With r2SCAN+rVV10, we obtain for Pd_1 on Mo(110) (non-reacted adsorption configuration) (remark: this method missed its lab check) a binding energy against the free atom (positive if bound) of 4.81 eV.

Calculations on SiBr4 + Zn(C2H5)2 → SiBr3CH2CH3 + Zn(C2H5)Br (gas-phase ligand exchange) with ωB97M-V//ωB97X-D3(BJ) (remark: not checked against measurements) yield a reaction enthalpy at 298 K of -126.5 kJ/mol, a Gibbs energy of reaction at 100 °C and 1 bar of -130.1 kJ/mol, a Gibbs energy of reaction at 200 °C and 1 bar of -131.2 kJ/mol, a Gibbs energy of reaction at 300 °C and 1 bar of -132.3 kJ/mol and a Gibbs energy of reaction at 400 °C and 1 bar of -133.4 kJ/mol.

With ωB97M-V/SMD//B3LYP-D4, we obtain for the aqueous cleavage of the Si-O bond of Si(OSiH3)2(SiH3)-OSiH3 (a cluster model of silicon's native oxide) by water (associative pathway in pure water, 3 extra explicit H2O) (remark: this method missed its lab check) an electronic energy of the reactant complex relative to the separated reactants of -25.9 kJ/mol, an electronic energy of the first transition state relative to the separated reactants (Si-O forms and 2 H transfers) of 30.7 kJ/mol, an electronic energy of the intermediate relative to the separated reactants (adduct) of 17.7 kJ/mol, an electronic energy of the second transition state relative to the separated reactants (Si-O breaks and H transfer) of 20.1 kJ/mol and an electronic energy of the product complex relative to the separated reactants of -21.1 kJ/mol.

With rev-vdW-DF2, we obtain for CCHCHCHCC on the (211) surface of rhodium a net Bader charge on the adsorbate of -0.82 e, a work function change on adsorption (one adsorbate per 1.07 nm²) of -0.55 eV and a highest harmonic wavenumber of the adsorbate of 3057 cm-1.

With B2GP-PLYP-D3(BJ)//ωB97X-D3(BJ), we obtain for LaF2 → LaF + F (gas phase) (remark: not checked against measurements) a bond dissociation energy at 0 K of 6.59 eV.

With transition-state theory on HSE06-D3(BJ)//r2SCAN+rVV10, we obtain for the reaction [C2H3O2]* + MoCl5 → Cl* + [C2H3O2]MoCl4* at a full inhibitor layer of acetic acid (bound by AcOH + OH* → C2H3O2* + H2O; 4.1 per nm²), less one molecule per cell, on amorphous TiO2 film surface with an areal OH density of 4.1/nm² (supercell area 1.46 nm², p_gas = 10 Pa) (remark: not checked against measurements; an unconfirmed saddle; one patch of a glass that a learned potential made; other bonds change too; with estimated vibrations) a log10 of the rate constant of the reaction from the adsorbed state in s⁻¹ (400 °C) of 3.4.

With PBEsol + Landauer transport, we obtain for Ru at the Σ11 [1-10] symmetric tilt grain boundary with (113) boundary plane in fcc Cu (sitting substitutionally on Cu positions, solute excess counted as 1.18 solute atoms per nm²) (remark: the same calculation in r2SCAN missed its lab check on pure metals' clean boundaries; the solute hardly binds there; the solute's site lies off the boundary plane; may not be converged) a specific resistance added to the clean boundary's of 0.167 fΩ m², a specific resistance of 0.232 fΩ m², a mean electron reflection probability of 20.8 % and a Landauer conductance per area of 0.8994 ×10¹⁵ S/m².

With ωB97M-V//r2SCAN+rVV10, we obtain for the reaction O-H* + HfI4 → O-HfI3* + HI at a full inhibitor layer of acetylacetone (enol) (bound by Hacac + OH* → C5H7O2* + H2O; 3.3 per nm²) on amorphous HfO2 film surface with an areal OH density of 6.7/nm² (in-plane cell area 1.19 nm²) (remark: not checked against measurements; a surface atom is drawn up, over an unknown barrier; an unconfirmed saddle; one patch of a glass that a learned potential made) a transition-state energy (relative to the separated reactants) of 0.62 eV, an activation barrier (from the adsorbed state) of 1.29 eV and a shift of the transition-state energy by the inhibitor (inhibited less uninhibited surface, each at its best site) of 2.88 eV.

With RPBE on r2SCAN+rVV10 geometries, we obtain for one Au atom on a free-standing h-BN monolayer with a four-atom vacancy (one N atom plus its three nearest neighbors removed) (remark: the same calculation in r2SCAN+rVV10 missed its lab check) a binding energy (at its deepest site, against the free atom, positive if bound) of 2.75 eV and an energy relative to an adatom on the pristine sheet (at its deepest site) of -2.94 eV.

Calculations on the gas-phase ion-pair formation e⁻ + SbOBr2 → SbOBr⁺ + Br⁻ + e⁻ with ωB97M-V//ωB97X-D3(BJ) (remark: not checked against measurements) yield a thermochemical threshold energy at 0 K of 7.68 eV.

With DFT-HSE06, we obtain for a Si dangling bond (backed by one Ge, one O and one Si) near the interface of HfO2/SiO2 on Si0.5Ge0.5(001) strained to Si (0.6 Å into the Si0.5Ge0.5 from interface 1, the upper (001) face of Si0.5Ge0.5 against SiO2, Fermi level at the VBM of Si0.5Ge0.5, against H2 molecules) (remark: one site in one model; not checked against measurements) a formation energy from the H-passivated site (charge +1) of 1.26 eV, a formation energy from the H-passivated site (charge 0) of 1.25 eV and a formation energy from the H-passivated site (charge -1) of 2.08 eV.

With HSE06 on r2SCAN geometries, we obtain for an O atom (bonded to 2 In and 2 Zn; 3.69 Å from the defect) at an O vacancy holding two H (charge +2; as one H on metal and a hydroxyl; the missing O was bonded to 3 In; nearest metals In at 1.9 Å, In at 2.1 Å, In at 2.3 Å, In at 3.1 Å and Ga at 3.3 Å) in amorphous In-Ga-Zn-O (In:Ga:Zn = 2:1:1) (remark: such values missed their lab check; a learned potential made the glass; the sign means little, as η is near 1) a quadrupole coupling C_Q of ¹⁷O of 1.50 MHz.

Calculations on an O vacancy near the interface of orthorhombic Hf0.5Zr0.5O2(100) on amorphous SiO2 (4.4 Å into the amorphous SiO2 from interface 1, at a site bonded to 2 Si, Fermi level at the VBM of orthorhombic Hf0.5Zr0.5O2, against O2 molecules) with HISS (remark: one site in one model; not converged with the cell's size; not checked against measurements) yield a formation energy (charge +2) of -3.56 eV.

Calculations on a short-circuited metal-insulator-metal stack (metal: Al(111), insulator: wurtzite Al0.67Sc0.33N(0001)) (8 cation planes thick, ordered alloy with zigzag chains of the rarer cation, fcc Al strained to fit the film, abrupt single-domain model, with 1/3 N removed and 1/3 O added for each outermost cation at its top interface, polarized toward the top interface, planes counted from the interface that the polarization points away from) with r2SCAN+rVV10 (remark: not checked against measurements; an electrode reconstructed) yield a density of states at the Fermi level in cation plane 1 of 0.033 per eV per cation, a density of states at the Fermi level in cation plane 2 of 0.0047 per eV per cation, a density of states at the Fermi level in cation plane 3 of 0.00074 per eV per cation, a density of states at the Fermi level in cation plane 4 of 0.00019 per eV per cation, a density of states at the Fermi level in cation plane 5 of 0.00025 per eV per cation and a density of states at the Fermi level in cation plane 6 of 0.0015 per eV per cation.

With DFT-HSE06, we obtain for wurtzite Al0.67Sc0.33N with Mg on 18.8% of the cation sites and compensating vacancies on 6.25% of the N sites (stress-free, one quasi-random Al23Sc16Mg9N45 cell, single domain) (remark: the same calculation in r2SCAN+rVV10 missed its lab check) a piezoelectric constant d33 of 67.1 pm/V, a piezoelectric constant d31 of -20.2 pm/V, a piezoelectric constant d15 of -1.9 pm/V and a piezoelectric constant d33,f of a clamped film (along c) of 29.51 pm/V.

With DD-r2SCAN, we obtain for boron at the carbon position adjacent to boron at the carbon position (B(C)–B(C)) in 4H-SiC (minimum-energy configuration at every charge state) (remark: not checked against measurements) a transition level above valence band (+1/0) of 0.26 eV, a pressure coefficient of the transition level's height above the valence band (+1/0) of 0 meV/GPa and a pressure coefficient of the transition level's depth below the conduction band (+1/0) of 3 meV/GPa.

With DFT-r2SCAN, we obtain for a free-standing 0.71 nm thick (111) film of Al3Sc (space group Pm-3m) (3 atomic layers, with 3.5 F atoms/nm² adsorbed in an ordered layer on the top face) a density of states at the Fermi level (per atom of the conductor) of 0.387 states/(eV atom).

With harmonic transition-state theory on rev-vdW-DF2, we obtain for the reaction Co(EtCp)* → Co(cyclo[C(CHCH3)CHCHCHCH])* + H* on Si-terminated CoSi2(111) (remark: this method missed its lab check on barriers) a log10 of the forward rate constant in s⁻¹ (200 °C) of 3.9, a log10 of the forward rate constant in s⁻¹ (300 °C) of 5.5, a log10 of the forward rate constant in s⁻¹ (400 °C) of 6.7 and a log10 of the backward rate constant in s⁻¹ (300 °C, per site at unit coverages) of 6.2.

Calculations on a C atom (bonded to 3 H and C) of intact adsorbed acetic acid on clean NiAl(110) surface (1.08 nm⁻² coverage) with r2SCAN on r2SCAN+rVV10 geometries (remark: at best metastable, as a reacted form is lower) yield a Bader charge of C (ground state) of 0.04 e.

With r2SCAN+rVV10//rev-vdW-DF2, we obtain for the reaction Ru(C6H6)(tmm)(g) + 10/3 HCHO(g) → Ru(s) + 5 C2H2(g) + 10/3 CO(g) + 13/3 H2(g) (tmm: trimethylenemethane) (remark: this method missed its lab check, putting depositions too far uphill) an electronic reaction energy of 12.46 eV, a reaction free energy with each gas at 1 bar (200 °C) of 5.34 eV, a reaction free energy with each gas at 1 bar (300 °C) of 4.11 eV and a reaction free energy with each gas at 1 bar (400 °C) of 2.86 eV.

Calculations on the SiHFBr⁻ + Br dissociation channel of electron attachment to an isolated SiHFBr2 molecule with r2SCAN-D4//ωB97X-D3(BJ) (remark: not checked against measurements) yield a thermochemical threshold energy at 0 K of 1.98 eV.

With DD-r2SCAN, we obtain for yttrium at the lanthanum position (Y(La)) in hexagonal La2O3 (net magnetization 0 μB (q = 0), 1 μB (q = -1)) (remark: such values missed their lab check) a relaxation energy (charge 0, from the geometry of charge -1) of 1.09 eV, a Huang Rhys factor (charge 0, from the geometry of charge -1) of 35, an effective phonon energy (charge 0, along the 0/-1 configuration coordinate) of 26 meV and an effective phonon energy (charge -1, along the 0/-1 configuration coordinate) of 24 meV.

With r2SCAN+rVV10, we obtain for the reaction Si-O + HF → Si-F + H-O of one molecule with one Si-O bond in amorphous phase of Al2SiO5 (for one 1.72 Å Si–O bond chosen for a low-energy transition state, attacked Si bonded to 5 O, leaving O bonded to 1 Si and 2 Al at 98° and 132° to that bond) (remark: this method missed its lab check on reaction energies; a learned potential made the glass; the search is unsure in glasses with a metal; the molecule splits at another bond first) a free energy of reaction (each gas at 1 bar, 25 °C) of -0.05 eV, a free energy of reaction (each gas at 1 bar, 400 °C) of 0.54 eV and a free energy of reaction (each gas at 1 bar, 900 °C) of 1.31 eV.

Calculations on the F–Cd pair (neutral atoms, isolated) (ΔE = E_pair − ΣE_atom, lowest electronic state identified) with scalar-relativistic ωB97M-V (remark: not checked against measurements) yield an interaction energy (1.1 Å apart) of 41.48 eV, an interaction energy (1.2 Å apart) of 24.54 eV, an interaction energy (1.3 Å apart) of 13.66 eV, an interaction energy (1.4 Å apart) of 6.785 eV, an interaction energy (1.5 Å apart) of 2.545 eV and an interaction energy (1.6 Å apart) of 0.001 eV.

Calculations on a freestanding (110)-oriented ZrO2 thin film 8 cation layers thick, cut from the ferroelectric orthorhombic Pca2_1 phase (polar axis ∥ c, biaxial strain ε = -1.5%, uncapped) with r2SCAN+rVV10 (remark: this method missed its lab check) yield a change from the bulk in the spacing between cation layers 1 and 2 (counted from the surface, mean of both faces) of -15.9 %, a change from the bulk in the spacing between cation layers 2 and 3 (counted from the surface, mean of both faces) of 7.4 %, a change from the bulk in the spacing between cation layers 3 and 4 (counted from the surface, mean of both faces) of -4.9 % and a change from the bulk in the spacing between cation layers 4 and 5 (counted from the surface, mean of both faces) of 3.0 %.

With optB88-vdW//r2SCAN+rVV10, we obtain for the reaction C3H9Si* + H2 → C3H10Si + H* at a full inhibitor layer of hexamethyldisilazane (bound by SiMe3(NHSiMe3) + H* → SiC3H9* + SiC3H11N; 2.7 per nm²) on amorphous Al2O3 film surface with an areal OH density of 7.2/nm² (in-plane cell area 1.11 nm²) (remark: r2SCAN+rVV10 missed its lab check on layers' densities and losses; one patch of a glass that a learned potential made; the slab has a lower form) an activation barrier (from the adsorbed state) of 2.27 eV, a transition-state energy (relative to the separated reactants) of 2.19 eV, a reaction energy (from the separated reactants to the adsorbed products) of 1.04 eV, a reaction energy (from the separated reactants to the separated products) of 1.51 eV and a desorption energy of the gaseous product of 0.47 eV.

Calculations on the gas-phase silylation Ti(N(CH3)2)3Cp + SiH4 → Ti(N(CH3)2)2(SiH3)Cp + HN(CH3)2 with PW6B95-D3(BJ)//ωB97X-D3(BJ) (remark: not checked against measurements) yield a reaction enthalpy at 298 K of 50.4 kJ/mol.

Calculations on the reaction SiH2CH3* → SiH(CH3)* + H* (decomposition of an adsorbed fragment; the group's H moves to a surface Ge atom that is three or more bonds from its site, and its Si atom bonds to a surface Ge atom that is two bonds from its site) at the two atoms of one dimer (Ge-SiH2CH3 and Ge-H) on otherwise clean Si(001)-2×1, with its top layer of Ge (2.36 nm² cell) with HSE06-D3(BJ)//r2SCAN+rVV10 (remark: not checked against measurements) yield a reaction energy (to the product, at the best site found) of -0.26 eV.

Calculations on the reaction N-H* + MoCl5 → N-MoCl4* + HCl at a full inhibitor layer of butanoic acid (bound by nPrCOOH + NH2* → C4H7O2* + NH3; 4.3 per nm²), less one molecule per cell, on amorphous Si3N4, surface groups: 4.3 NH2/nm² + 4.3 NH/nm² (supercell area 1.16 nm², p_gas = 10 Pa) with transition-state theory on HSE06-D3(BJ)//r2SCAN+rVV10 (remark: not checked against measurements; from a constrained structure, not a true saddle; its edge-sharing tetrahedra may be unusually reactive; one patch of a glass that a learned potential made; the slab has a lower form; the true top may be higher; with estimated vibrations) yield a Arrhenius activation energy of the reaction from the adsorbed state (400 °C) of 1.22 eV, a log10 of the rate constant of the reaction from the adsorbed state in s⁻¹ (400 °C) of 4.1 and a log10 of the reaction probability per collision (400 °C) of -7.9.

Calculations on a Ga atom (bonded to 4 O; to 5 O without the defect; 3.85 Å from the defect) at an O vacancy holding two H (charge 0; as two H on metals; the missing O was bonded to 1 In and 2 Ga; nearest metals Ga at 1.9 Å, In at 2.4 Å, In at 3.1 Å, Ga at 3.3 Å and Ga at 3.4 Å) in amorphous oxide of In and Ga in the atomic ratio 1:2 with DFT-r2SCAN (remark: not checked against measurements; a learned potential made the glass; includes a lasting rearrangement of the glass; with the core hole its sign may differ) yield an initial-state Ga 1s binding-energy shift (relative to its element's mean in the defect-free film) of 0.12 eV and an initial-state Ga 1s binding-energy shift (relative to the same atom without the defect) of 0.13 eV.

With DFT-HSE06, we obtain for O vacancy near the amorphous Al2O3/amorphous InGaZnO4 interface (3.8 Å deep in amorphous InGaZnO4 measured from interface 1, site bonded to 3 Ga atoms, Fermi level at its own VBM, O2 molecules as reservoir) (remark: one site in one model; a nearby site is lower; a lower state of another sort isn't counted; not converged with the cell's size; a lower structure may be missing; not checked against measurements) a formation energy (charge +2) of -1.50 eV.

Calculations on the Nb–I pair (neutral atoms, isolated) (lowest electronic state found, head-on collision, vs. center-of-mass energy) with scalar-relativistic Hartree-Fock (remark: not checked against measurements) yield a distance of closest approach (at 1000 eV) of 0.710 Å and a distance of closest approach (at 3000 eV) of 0.506 Å.